Relaxed structures from a DFT study of Na on Ca's site next to Na on Ca's site in CaF2 (Fm-3m)

They can include metastable forms and reference structures, such as a clean host or a free molecule. Learned potentials proposed many of the starting structures, and made any amorphous part.

A periodic cell (Ca38F80Na2, charge +1, net moment 1 μB), relaxed in HSE06:
120
Lattice="-5.4676 8.2014 8.2014 -8.2014 8.2014 -5.4676 -8.2014 -5.4676 8.2014" pbc="T T T"
F -6.756 6.781 -4.051
Ca -8.187 5.503 -2.769
F -9.59 9.597 -1.467
F -6.551 4.098 -1.378
F -9.576 6.838 -1.339
F -6.861 6.841 -1.326
Ca -8.142 2.737 -0.014
Ca -10.941 5.459 -0.008
Ca -8.226 8.218 -0.005
Ca -10.952 10.94 0.017
Ca -5.487 5.531 0.093
Na -2.735 2.809 0.373
F -9.595 4.098 1.339
F -12.403 6.826 1.349
F -9.574 9.574 1.338
F -3.999 1.31 1.435
F -6.778 1.373 1.351
F -12.356 4.122 1.364
F -6.873 4.111 1.352
F -4.178 4.186 1.424
F -9.612 6.835 1.357
F -6.865 6.858 1.364
F -12.315 9.548 1.373
F -12.305 12.265 1.376
Na -13.6 16.11 2.649
Ca -8.173 0.025 2.713
Ca -5.436 2.736 2.735
Ca -10.96 2.772 2.696
Ca -8.233 5.437 2.706
Ca -13.752 5.486 2.668
Ca -10.972 8.175 2.698
Ca -13.685 10.937 2.72
Ca -2.757 -0.082 2.776
F -17.184 4.12 3.963
F -6.843 6.799 4.024
F -6.822 -1.374 4.099
F -4.111 -1.38 4.105
F -12.271 1.416 4.074
F -9.539 1.41 4.053
F -6.833 1.367 4.097
F -4.108 1.352 4.135
F -15.26 4.101 4.116
F -12.514 4.115 4.096
F -9.653 4.1 4.09
F -6.862 4.089 4.081
F -4.094 4.094 4.116
F -15.008 6.826 4.128
F -12.316 6.827 4.08
F -9.612 6.784 4.06
F -9.572 9.533 4.071
F -15.028 9.561 4.124
F -12.304 9.555 4.088
F -15.025 12.299 4.092
F -12.307 12.271 4.092
F -15.081 15.022 4.142
Ca -10.902 0.135 5.338
Ca -10.951 10.909 5.345
Ca -8.228 8.035 5.352
Ca -5.496 0.025 5.462
Ca -13.69 2.669 5.511
Ca -8.194 2.754 5.462
Ca -10.995 5.446 5.462
Ca -5.459 5.458 5.459
Ca -13.63 8.201 5.48
Ca -16.374 10.956 5.481
Ca -16.387 5.619 5.61
F -6.869 6.801 6.732
F -6.955 -4.075 6.78
F -7.043 -1.343 6.837
F -12.325 1.288 6.812
F -9.564 1.332 6.819
F -15.034 4.133 6.842
F -12.311 4.053 6.831
F -9.574 4.1 6.818
F -6.833 4.088 6.823
F -9.607 6.846 6.809
F -17.745 9.587 6.843
F -14.965 9.591 6.838
F -12.155 9.558 6.815
F -9.449 9.585 6.809
F -17.733 12.302 6.836
F -14.924 12.317 6.827
F -11.762 -1.404 6.872
F -9.815 -1.418 6.861
F -6.85 1.364 6.852
F -12.307 6.819 6.85
F -17.771 6.876 6.93
F -15.01 6.889 6.888
F -7.523 9.552 6.977
Ca -10.918 2.746 8.201
Ca -13.657 5.471 8.227
Ca -8.172 5.487 8.186
Ca -16.387 8.247 8.243
Ca -19.164 10.924 8.211
Ca -8.207 0.054 8.295
Ca -10.898 8.167 8.259
F -20.428 9.48 9.491
F -12.301 1.422 9.557
F -9.57 1.404 9.577
F -15.044 4.114 9.606
F -12.298 4.118 9.556
F -9.552 4.099 9.559
F -17.756 6.838 9.627
F -15.027 6.843 9.602
F -12.291 6.844 9.579
F -9.579 6.8 9.567
F -17.737 9.59 9.571
F -14.991 9.594 9.559
F -9.515 -1.306 9.688
Ca -13.667 2.736 10.926
Ca -10.911 5.445 10.92
Ca -16.403 5.473 10.944
Ca -19.15 8.214 10.917
Ca -10.944 0.028 10.957
F -12.315 1.384 12.273
F -12.289 4.107 12.266
F -15.013 6.856 12.327
F -15.026 4.075 12.398
F -17.767 6.857 12.365
Ca -13.618 5.46 13.57

A periodic cell (Ca38F80Na2, net moment 2 μB), relaxed in HSE06:
120
Lattice="-5.4676 8.2014 8.2014 -8.2014 8.2014 -5.4676 -8.2014 -5.4676 8.2014" pbc="T T T"
F -6.764 6.78 -4.055
F -9.583 9.598 -1.48
F -6.871 4.108 -1.388
F -4.172 4.155 -1.413
F -9.578 6.847 -1.344
F -6.851 6.846 -1.349
Ca -8.182 2.744 -0.012
Ca -10.944 5.453 -0.003
Ca -5.469 5.466 0.004
Ca -8.205 8.204 -0.009
Ca -10.943 10.939 0.009
Na -2.819 3.03 0.091
F -6.865 4.087 1.348
F -6.848 6.839 1.347
F -9.567 9.565 1.329
F -3.987 1.347 1.399
F -6.793 1.366 1.359
F -12.345 4.102 1.375
F -9.597 4.087 1.358
F -4.179 4.204 1.444
F -12.308 6.822 1.355
F -9.575 6.831 1.359
F -12.303 9.546 1.374
F -12.305 12.253 1.376
Na -13.585 16.107 2.642
Ca -8.194 0.016 2.736
Ca -10.955 2.724 2.745
Ca -5.425 2.736 2.718
Ca -8.211 5.429 2.696
Ca -13.707 5.481 2.674
Ca -10.948 8.19 2.715
Ca -13.682 10.924 2.731
Ca -2.759 -0.057 2.752
F -17.115 4.117 3.938
F -6.838 6.794 4.023
F -6.83 -1.359 4.104
F -4.107 -1.375 4.097
F -12.266 1.36 4.122
F -9.556 1.356 4.106
F -6.824 1.368 4.094
F -4.096 1.353 4.121
F -15.194 4.099 4.132
F -12.461 4.095 4.102
F -9.633 4.084 4.098
F -6.854 4.083 4.084
F -4.09 4.089 4.125
F -15.002 6.816 4.122
F -12.303 6.828 4.086
F -9.596 6.777 4.063
F -15.034 9.549 4.111
F -9.572 9.533 4.086
F -12.296 9.57 4.102
F -15.032 12.294 4.089
F -12.306 12.289 4.087
F -15.095 15.029 4.131
Ca -8.177 -2.676 5.449
Ca -8.218 8.049 5.352
Ca -10.935 11.007 5.427
Ca -13.682 13.696 5.44
Ca -10.923 -0.026 5.495
Ca -5.47 0.018 5.466
Ca -13.67 2.662 5.508
Ca -8.206 2.729 5.467
Ca -5.458 5.446 5.461
Ca -10.978 5.451 5.468
Ca -13.627 8.218 5.467
Ca -16.399 10.94 5.468
Ca -16.388 5.62 5.583
F -6.866 6.793 6.729
F -6.949 -4.08 6.802
F -9.51 -1.36 6.804
F -6.815 -1.344 6.833
F -12.299 1.38 6.848
F -9.573 1.375 6.845
F -6.845 1.361 6.836
F -15.033 4.137 6.849
F -12.309 4.099 6.833
F -9.571 4.12 6.824
F -6.835 4.082 6.828
F -12.303 6.842 6.848
F -9.603 6.853 6.813
F -14.973 9.586 6.836
F -12.145 9.574 6.833
F -9.412 9.571 6.803
F -17.782 12.301 6.841
F -15.049 12.313 6.829
F -17.767 6.875 6.912
F -15.01 6.893 6.872
F -17.752 9.586 6.851
F -7.49 9.552 6.996
Ca -8.226 -0.019 8.217
Ca -10.924 2.746 8.204
Ca -13.657 5.479 8.22
Ca -8.178 5.487 8.185
Ca -16.394 8.241 8.239
Ca -19.18 10.934 8.217
Ca -10.898 8.189 8.261
F -20.426 9.466 9.491
F -12.301 1.417 9.559
F -9.569 1.386 9.574
F -15.039 4.105 9.606
F -12.302 4.123 9.56
F -9.559 4.107 9.566
F -17.757 6.831 9.588
F -15.03 6.839 9.575
F -12.297 6.847 9.58
F -9.589 6.812 9.569
F -17.741 9.582 9.586
F -15.008 9.582 9.577
F -9.538 -1.325 9.673
Ca -10.946 0.022 10.941
Ca -13.662 2.73 10.925
Ca -10.934 5.45 10.936
Ca -16.4 5.465 10.944
Ca -19.136 8.204 10.931
F -12.314 1.379 12.278
F -12.308 4.115 12.281
F -17.754 6.823 12.284
F -15.027 6.822 12.279
F -15.023 4.071 12.415

A periodic cell (Ca38F80Na2, charge -1, net moment 1 μB), relaxed in HSE06:
120
Lattice="-5.4676 8.2014 8.2014 -8.2014 8.2014 -5.4676 -8.2014 -5.4676 8.2014" pbc="T T T"
F -6.766 6.764 -4.047
F -9.564 9.566 -1.6
F -6.869 4.108 -1.367
F -4.171 4.172 -1.422
F -6.847 6.849 -1.354
F -9.584 6.844 -1.329
Ca -8.21 2.744 -0.007
Na -2.878 2.883 -0.002
Ca -10.942 5.459 0.001
Ca -5.462 5.469 -0.005
Ca -8.2 8.195 -0.017
Ca -10.935 10.939 -0.023
F -1.363 1.368 0.972
F -9.565 9.564 1.268
F -4.14 1.328 1.423
F -6.852 1.382 1.36
F -12.286 4.086 1.371
F -9.574 4.102 1.366
F -6.864 4.105 1.363
F -4.17 4.178 1.418
F -12.293 6.82 1.357
F -9.564 6.833 1.384
F -6.84 6.847 1.358
F -12.293 9.549 1.378
F -12.299 12.259 1.369
Ca -8.196 0.009 2.731
Ca -2.779 -0.045 2.686
Ca -10.928 2.723 2.739
Ca -5.444 2.742 2.715
Ca -13.687 5.429 2.736
Ca -8.194 5.464 2.733
Ca -10.937 8.188 2.725
Ca -13.667 10.922 2.738
F -9.56 9.55 4.028
F -6.828 -1.359 4.115
F -4.108 -1.374 4.085
F -12.269 1.36 4.099
F -9.546 1.363 4.103
F -6.818 1.369 4.096
F -4.085 1.356 4.13
F -12.279 4.086 4.099
F -9.557 4.097 4.1
F -6.827 4.105 4.102
F -4.09 4.097 4.118
F -12.293 6.821 4.096
F -9.574 6.823 4.116
F -6.849 6.845 4.07
F -15.004 6.861 4.085
F -12.293 9.548 4.102
F -15.042 9.567 4.103
F -15.034 12.281 4.098
F -12.304 12.267 4.098
F -14.991 4.147 4.181
F -15.084 14.994 4.164
Ca -16.357 5.518 5.426
Ca -13.671 13.685 5.449
Ca -8.157 -2.689 5.514
Ca -10.935 -0.016 5.484
Ca -5.458 0.006 5.474
Ca -13.686 2.728 5.454
Ca -8.191 2.734 5.471
Ca -10.945 5.458 5.472
Ca -5.464 5.481 5.486
Ca -13.661 8.211 5.461
Ca -8.248 8.152 5.508
Ca -16.414 10.935 5.463
Ca -10.92 10.941 5.479
F -6.796 -4.062 6.777
F -9.521 -1.324 6.77
F -6.801 -1.343 6.849
F -12.302 1.402 6.836
F -9.572 1.389 6.836
F -6.834 1.363 6.831
F -12.312 4.121 6.831
F -9.564 4.102 6.83
F -6.825 4.079 6.84
F -15.031 6.847 6.817
F -12.312 6.849 6.837
F -9.601 6.808 6.849
F -6.882 6.79 6.77
F -9.615 9.523 6.752
F -17.779 9.564 6.832
F -15.049 9.572 6.834
F -12.326 9.584 6.835
F -17.787 12.3 6.837
F -15.059 12.307 6.83
F -15.046 4.12 6.906
F -17.757 6.825 6.864
Ca -8.232 -0.017 8.201
Ca -10.939 2.748 8.195
Ca -13.668 5.482 8.209
Ca -8.172 5.485 8.2
Ca -16.412 8.205 8.201
Ca -10.918 8.24 8.198
Ca -19.161 10.927 8.219
F -15.041 6.836 9.549
F -20.435 9.491 9.515
F -9.522 -1.323 9.631
F -12.306 1.411 9.564
F -9.579 1.389 9.561
F -12.312 4.12 9.556
F -9.57 4.105 9.57
F -17.766 6.822 9.575
F -12.312 6.849 9.577
F -9.603 6.811 9.552
F -17.742 9.564 9.57
F -15.031 9.567 9.567
F -15.04 4.105 9.665
Ca -10.94 -0.013 10.915
Ca -10.946 5.462 10.927
Ca -19.143 8.2 10.939
Na -21.728 10.786 10.935
Ca -13.67 2.731 10.957
Ca -16.405 5.474 10.951
F -12.314 1.37 12.282
F -12.319 4.112 12.271
F -17.759 6.821 12.288
F -15.022 6.825 12.262
F -15.042 4.104 12.532
F -15.041 4.1 15.425

A periodic cell (Ca38F80Na2, charge +1, net moment 1 μB), relaxed in DD-r2SCAN (45.6% exact exchange):
120
Lattice="-5.4035 8.1053 8.1053 -8.1053 8.1053 -5.4035 -8.1053 -5.4035 8.1053" pbc="T T T"
F -6.679 6.696 -4.006
Ca -8.085 5.429 -2.728
F -9.471 9.481 -1.466
F -6.499 4.053 -1.361
F -9.463 6.752 -1.323
F -6.776 6.764 -1.31
Ca -8.051 2.706 -0.014
Ca -10.817 5.391 -0.003
Ca -8.128 8.121 -0.003
Ca -10.821 10.81 0.013
Ca -5.425 5.47 0.088
Na -2.739 2.798 0.37
F -6.694 1.359 1.336
F -9.48 4.049 1.325
F -12.218 4.07 1.35
F -6.785 4.063 1.339
F -12.253 6.738 1.339
F -9.494 6.753 1.34
F -9.463 9.459 1.32
F -3.943 1.306 1.413
F -4.128 4.138 1.403
F -6.785 6.78 1.353
F -12.173 9.436 1.354
F -12.159 12.119 1.36
Na -13.405 15.895 2.628
Ca -2.728 -0.086 2.747
Ca -8.073 0.025 2.679
Ca -10.829 2.74 2.669
Ca -5.374 2.704 2.706
Ca -13.599 5.404 2.655
Ca -8.134 5.373 2.676
Ca -10.847 8.074 2.666
Ca -13.519 10.806 2.695
F -6.745 -1.356 4.049
F -12.136 1.395 4.025
F -9.426 1.396 4.005
F -6.771 4.042 4.036
F -12.324 4.06 4.047
F -9.518 4.05 4.046
F -12.185 6.739 4.034
F -9.509 6.701 4.011
F -6.767 6.72 3.984
F -12.154 9.437 4.042
F -9.459 9.414 4.018
F -14.845 12.16 4.048
F -4.068 -1.368 4.064
F -4.056 1.33 4.083
F -6.75 1.353 4.053
F -4.041 4.045 4.066
F -15.074 4.051 4.079
F -14.842 6.752 4.081
F -14.852 9.451 4.077
F -12.152 12.119 4.051
F -14.889 14.863 4.089
Ca -10.776 0.133 5.275
Ca -8.147 7.943 5.294
Ca -10.805 10.765 5.307
Ca -5.432 0.017 5.405
Ca -13.538 2.654 5.433
Ca -8.095 2.721 5.4
Ca -10.863 5.377 5.398
Ca -5.396 5.395 5.397
Ca -13.472 8.109 5.418
Ca -16.187 10.826 5.418
Ca -16.181 5.548 5.54
F -6.894 -4.043 6.717
F -12.175 1.276 6.733
F -9.45 1.307 6.74
F -9.462 4.046 6.742
F -6.752 4.045 6.747
F -6.779 6.742 6.663
F -9.487 6.753 6.731
F -12.038 9.451 6.74
F -9.316 9.465 6.723
F -11.649 -1.397 6.789
F -9.753 -1.42 6.78
F -6.95 -1.332 6.759
F -6.772 1.346 6.776
F -12.172 4.01 6.754
F -14.858 4.086 6.771
F -12.152 6.746 6.77
F -17.558 6.794 6.84
F -14.825 6.808 6.811
F -17.544 9.473 6.764
F -14.804 9.477 6.76
F -17.539 12.154 6.757
F -14.767 12.17 6.751
F -7.425 9.432 6.955
Ca -10.793 2.71 8.104
Ca -13.491 5.41 8.134
Ca -8.072 5.425 8.093
Ca -16.195 8.149 8.146
Ca -10.757 8.088 8.146
Ca -18.943 10.795 8.117
Ca -8.115 0.045 8.193
F -8.846 -4.031 9.267
F -12.157 1.403 9.45
F -9.438 4.051 9.447
F -20.187 9.362 9.385
F -14.815 9.482 9.449
F -9.46 1.379 9.468
F -14.866 4.066 9.499
F -12.153 4.065 9.45
F -9.46 6.725 9.457
F -17.546 6.753 9.507
F -14.849 6.762 9.493
F -12.139 6.766 9.464
F -17.531 9.474 9.461
F -9.413 -1.314 9.561
Ca -10.814 0.025 10.831
Ca -13.51 2.704 10.805
Ca -16.211 5.406 10.818
Ca -10.786 5.383 10.793
Ca -18.92 8.108 10.794
F -12.174 1.366 12.133
F -12.154 4.062 12.131
F -17.55 6.77 12.221
F -14.834 6.778 12.185
F -14.862 4.031 12.273
Ca -13.463 5.403 13.421

A periodic cell (Ca38F80Na2, net moment 2 μB), relaxed in DD-r2SCAN (45.6% exact exchange):
120
Lattice="-5.4035 8.1053 8.1053 -8.1053 8.1053 -5.4035 -8.1053 -5.4035 8.1053" pbc="T T T"
F -6.685 6.696 -4.012
F -9.462 9.481 -1.483
F -6.784 4.062 -1.368
F -4.121 4.11 -1.389
F -9.47 6.763 -1.329
F -6.775 6.771 -1.337
Ca -8.088 2.71 -0.012
Ca -10.82 5.385 0.002
Ca -5.41 5.412 0.001
Ca -8.109 8.109 -0.009
Ca -10.81 10.809 0.006
Na -2.826 3.02 0.084
F -6.705 1.354 1.343
F -9.487 4.038 1.343
F -6.783 4.041 1.335
F -12.173 6.736 1.345
F -9.465 6.749 1.342
F -6.77 6.763 1.335
F -9.455 9.451 1.309
F -3.921 1.349 1.372
F -12.207 4.049 1.361
F -4.134 4.161 1.426
F -12.159 9.435 1.355
F -12.157 12.108 1.36
Na -13.384 15.891 2.62
Ca -2.732 -0.06 2.723
Ca -8.091 0.017 2.701
Ca -10.823 2.693 2.716
Ca -5.362 2.706 2.687
Ca -13.562 5.394 2.666
Ca -8.114 5.365 2.667
Ca -10.826 8.088 2.681
Ca -13.517 10.796 2.703
F -16.9 4.085 3.82
F -6.74 1.354 4.048
F -6.763 4.036 4.038
F -12.17 6.741 4.042
F -9.493 6.695 4.013
F -6.763 6.716 3.982
F -9.458 9.416 4.029
F -12.157 12.137 4.045
F -14.856 12.159 4.043
F -4.061 -1.363 4.054
F -6.745 -1.34 4.053
F -12.127 1.341 4.072
F -9.444 1.34 4.059
F -4.044 1.333 4.07
F -12.274 4.043 4.054
F -9.498 4.036 4.052
F -4.036 4.041 4.076
F -15.014 4.053 4.096
F -14.835 6.747 4.076
F -14.858 9.442 4.063
F -12.146 9.453 4.054
F -14.9 14.878 4.076
Ca -8.138 7.959 5.294
Ca -8.074 -2.643 5.384
Ca -10.798 -0.024 5.429
Ca -5.406 0.013 5.408
Ca -13.521 2.651 5.428
Ca -8.106 2.696 5.405
Ca -10.846 5.382 5.402
Ca -5.393 5.384 5.397
Ca -13.469 8.126 5.407
Ca -16.209 10.812 5.404
Ca -10.794 10.856 5.381
Ca -13.517 13.532 5.38
Ca -16.177 5.549 5.515
F -6.885 -4.052 6.735
F -9.415 -1.37 6.733
F -9.457 4.066 6.746
F -6.773 6.737 6.66
F -9.48 6.761 6.733
F -9.301 9.455 6.713
F -14.871 12.168 6.75
F -6.742 -1.337 6.756
F -9.459 1.349 6.766
F -6.765 1.341 6.76
F -12.158 1.37 6.764
F -6.752 4.041 6.75
F -14.856 4.092 6.78
F -12.169 4.055 6.755
F -17.551 6.792 6.827
F -14.822 6.812 6.796
F -12.145 6.767 6.767
F -17.552 9.472 6.771
F -14.817 9.472 6.757
F -12.041 9.465 6.755
F -17.575 12.154 6.761
F -7.416 9.424 6.988
Ca -8.133 -0.025 8.122
Ca -10.798 2.712 8.106
Ca -13.489 5.42 8.128
Ca -8.077 5.428 8.09
Ca -16.201 8.143 8.142
Ca -10.753 8.114 8.143
Ca -18.953 10.802 8.122
F -12.158 1.4 9.449
F -20.18 9.347 9.383
F -9.457 1.362 9.462
F -14.86 4.057 9.5
F -12.156 4.073 9.454
F -9.445 4.061 9.452
F -17.545 6.745 9.474
F -9.468 6.74 9.456
F -14.85 6.759 9.467
F -12.142 6.772 9.464
F -17.532 9.467 9.474
F -14.828 9.47 9.466
F -9.436 -1.334 9.553
Ca -10.816 0.019 10.815
Ca -13.504 2.699 10.803
Ca -16.206 5.399 10.818
Ca -10.804 5.39 10.804
Ca -18.904 8.096 10.808
F -12.174 1.362 12.137
F -12.166 4.07 12.143
F -17.54 6.737 12.146
F -14.844 6.745 12.138
F -14.853 4.027 12.292

A periodic cell (Ca38F80Na2, charge -1, net moment 1 μB), relaxed in DD-r2SCAN (45.6% exact exchange):
120
Lattice="-5.4035 8.1053 8.1053 -8.1053 8.1053 -5.4035 -8.1053 -5.4035 8.1053" pbc="T T T"
F -6.689 6.687 -4.003
F -9.452 9.454 -1.547
F -4.118 4.12 -1.4
F -6.786 4.059 -1.35
F -9.472 6.764 -1.322
F -6.766 6.768 -1.336
Ca -8.113 2.712 -0.005
Na -2.846 2.851 0
Ca -10.813 5.397 0
Ca -5.399 5.406 -0.003
Ca -8.106 8.104 -0.017
Ca -10.804 10.807 -0.022
F -1.348 1.352 0.949
F -6.769 1.365 1.347
F -6.782 4.058 1.348
F -12.152 6.741 1.344
F -6.761 6.768 1.348
F -9.452 9.452 1.279
F -4.081 1.322 1.4
F -12.144 4.039 1.355
F -9.462 4.055 1.352
F -4.118 4.126 1.399
F -9.453 6.754 1.362
F -12.148 9.439 1.357
F -12.153 12.117 1.354
Ca -8.099 0.007 2.702
Ca -2.738 -0.036 2.65
Ca -10.8 2.692 2.707
Ca -5.381 2.711 2.684
Ca -13.528 5.365 2.703
Ca -8.099 5.402 2.703
Ca -10.808 8.093 2.697
Ca -13.506 10.794 2.706
F -4.058 -1.357 4.038
F -12.152 6.741 4.049
F -14.832 6.778 4.039
F -6.769 6.765 4.032
F -9.447 9.437 4.001
F -6.749 -1.345 4.067
F -12.127 1.344 4.052
F -9.436 1.346 4.056
F -4.037 1.339 4.074
F -6.739 1.353 4.05
F -12.138 4.04 4.052
F -9.447 4.05 4.054
F -4.042 4.05 4.072
F -14.826 4.087 4.118
F -6.747 4.058 4.054
F -9.461 6.745 4.067
F -12.149 9.438 4.054
F -14.866 9.453 4.055
F -14.857 12.138 4.051
F -12.158 12.125 4.052
F -14.896 14.828 4.106
Ca -10.807 -0.016 5.422
Ca -5.394 0.004 5.409
Ca -13.526 2.696 5.39
Ca -8.095 2.702 5.407
Ca -16.173 5.444 5.356
Ca -10.815 5.396 5.409
Ca -5.398 5.417 5.423
Ca -13.501 8.113 5.398
Ca -16.221 10.807 5.4
Ca -10.79 10.813 5.418
Ca -13.509 13.525 5.386
Ca -8.068 -2.665 5.455
Ca -8.144 8.065 5.451
F -6.726 -4.023 6.706
F -9.42 -1.319 6.701
F -6.79 6.721 6.701
F -14.855 6.764 6.74
F -9.49 9.421 6.689
F -6.725 -1.33 6.769
F -6.754 1.345 6.753
F -12.158 1.384 6.756
F -9.459 1.37 6.756
F -6.745 4.033 6.76
F -14.869 4.072 6.806
F -12.168 4.071 6.754
F -9.45 4.056 6.752
F -17.547 6.744 6.775
F -9.485 6.731 6.768
F -12.164 6.768 6.758
F -17.569 9.451 6.753
F -14.87 9.459 6.754
F -12.178 9.469 6.755
F -17.577 12.156 6.757
F -14.88 12.163 6.751
Ca -8.137 -0.019 8.106
Ca -10.81 2.715 8.101
Ca -13.509 5.416 8.111
Ca -8.074 5.423 8.105
Ca -16.217 8.107 8.104
Ca -10.788 8.144 8.104
Ca -18.936 10.798 8.123
F -9.486 6.734 9.442
F -14.863 6.755 9.445
F -20.198 9.384 9.409
F -9.421 -1.317 9.509
F -12.163 1.392 9.454
F -9.466 1.37 9.451
F -14.864 4.057 9.529
F -12.168 4.07 9.45
F -9.457 4.059 9.457
F -17.555 6.741 9.459
F -12.165 6.768 9.463
F -17.534 9.451 9.459
F -14.854 9.454 9.455
Ca -10.812 -0.013 10.788
Ca -13.512 2.702 10.829
Ca -16.21 5.405 10.825
Ca -10.816 5.399 10.802
Ca -18.917 8.103 10.811
Na -21.47 10.658 10.808
F -12.169 1.354 12.139
F -12.174 4.065 12.137
F -17.55 6.741 12.143
F -14.844 6.745 12.13
F -14.864 4.055 12.356
F -14.863 4.052 15.264

A periodic cell (Ca38F80Na2, charge +1, net moment 1 μB), relaxed in r2SCAN:
120
Lattice="-5.4383 8.1575 8.1575 -8.1575 8.1575 -5.4383 -8.1575 -5.4383 8.1575" pbc="T T T"
F -6.73 6.75 -4.032
Ca -8.14 5.468 -2.75
F -6.538 4.075 -1.37
F -9.533 9.544 -1.432
F -9.518 6.796 -1.333
F -6.818 6.795 -1.314
Ca -8.095 2.722 -0.007
Ca -10.884 5.429 -0.006
Ca -8.178 8.169 -0.001
Ca -10.891 10.878 0.018
Ca -5.439 5.49 0.088
Na -2.712 2.783 0.325
F -6.741 1.359 1.349
F -9.538 4.072 1.334
F -6.822 4.084 1.349
F -12.345 6.788 1.345
F -9.524 9.518 1.345
F -3.969 1.307 1.413
F -12.293 4.1 1.362
F -4.138 4.149 1.414
F -9.56 6.795 1.352
F -6.824 6.812 1.359
F -12.251 9.495 1.364
F -12.238 12.2 1.372
Na -13.541 16.045 2.642
Ca -8.132 0.017 2.707
Ca -5.401 2.719 2.72
Ca -10.902 2.752 2.683
Ca -8.185 5.406 2.695
Ca -13.69 5.454 2.656
Ca -10.912 8.132 2.689
Ca -13.607 10.874 2.711
Ca -2.722 -0.073 2.754
F -9.492 1.4 4.034
F -9.559 6.747 4.042
F -6.8 6.757 4.009
F -6.797 -1.377 4.089
F -4.087 -1.368 4.085
F -4.083 1.342 4.106
F -12.215 1.411 4.056
F -6.797 1.358 4.077
F -15.169 4.071 4.094
F -12.459 4.094 4.077
F -9.604 4.076 4.072
F -6.824 4.064 4.061
F -4.071 4.07 4.096
F -14.93 6.79 4.106
F -12.253 6.786 4.058
F -14.945 9.507 4.107
F -12.231 9.506 4.073
F -9.518 9.48 4.059
F -14.94 12.228 4.075
F -12.232 12.206 4.075
F -14.99 14.935 4.114
Ca -10.853 0.129 5.32
Ca -8.176 7.998 5.33
Ca -10.866 10.861 5.326
Ca -5.47 0.021 5.429
Ca -8.152 2.737 5.435
Ca -10.933 5.42 5.437
Ca -5.43 5.427 5.434
Ca -13.625 2.656 5.484
Ca -13.552 8.156 5.451
Ca -16.286 10.896 5.457
Ca -16.304 5.578 5.572
F -6.831 6.766 6.705
F -6.934 -4.065 6.763
F -11.816 -1.387 6.828
F -9.781 -1.388 6.828
F -7.034 -1.344 6.803
F -12.251 1.299 6.781
F -9.512 1.332 6.786
F -6.814 1.35 6.818
F -12.246 4.04 6.797
F -14.954 4.106 6.801
F -9.522 4.083 6.785
F -6.796 4.062 6.79
F -14.927 6.849 6.849
F -12.236 6.79 6.82
F -9.553 6.813 6.777
F -17.643 9.534 6.81
F -14.869 9.536 6.805
F -12.052 9.508 6.784
F -9.355 9.541 6.781
F -17.647 12.233 6.805
F -14.854 12.247 6.798
F -17.677 6.839 6.884
F -7.356 9.53 6.886
Ca -8.126 5.454 8.147
Ca -10.86 2.734 8.16
Ca -13.583 5.44 8.182
Ca -10.83 8.12 8.223
Ca -16.297 8.198 8.197
Ca -19.066 10.863 8.17
Ca -8.172 0.055 8.253
F -9.001 -4.082 9.417
F -20.329 9.435 9.447
F -12.229 1.406 9.509
F -9.52 1.397 9.534
F -14.961 4.087 9.539
F -12.23 4.091 9.511
F -9.498 4.077 9.514
F -12.221 6.803 9.534
F -9.519 6.762 9.525
F -17.646 9.536 9.521
F -14.912 9.542 9.512
F -9.466 -1.309 9.621
F -17.66 6.8 9.562
F -14.944 6.804 9.551
Ca -10.882 0.02 10.899
Ca -13.592 2.717 10.865
Ca -16.315 5.44 10.879
Ca -10.857 5.415 10.874
Ca -19.05 8.172 10.859
F -12.245 1.371 12.21
F -12.234 4.08 12.215
F -14.957 4.046 12.295
F -17.664 6.825 12.279
F -14.941 6.815 12.265
Ca -13.586 5.411 13.516
